Simulation summary

Q: What does r2SCAN+D4 give for iodine oxide trifluoride (IOF3) [P2_12_12_1, #19]?
A: The net spin moment is 0.00 μB per atom.

Task: estimate the HSE06 result for MgCd3S4 [Pmn21].
Answer: net spin moment 0.00 μB per atom

Task: estimate the r2SCAN+rVV10 result for strontium hexafluorozirconate (SrZrF6) [Cmme, #67].
Answer: net spin moment 0.00 μB per atom

Task: estimate the r2SCAN result for Al2O2Tm5 [Imma, #74] (remark: 4f moments left out).
Answer: net spin moment 0.00 μB per atom

Q: What does r2SCAN+U give for Cu2O4Y [C2/c, #15]?
A: The net spin moment is 0.00 μB per atom.

Task: estimate the r2SCAN result for N2SiSr [P2_1/c, #14].
Answer: net spin moment 0.00 μB per atom

Task: estimate the r2SCAN+rVV10 result for GeSiTe3 [P-31m, #162].
Answer: net spin moment 0.00 μB per atom

Task: estimate the r2SCAN+rVV10 result for HgO3V [P-1, #2].
Answer: net spin moment 0.00 μB per atom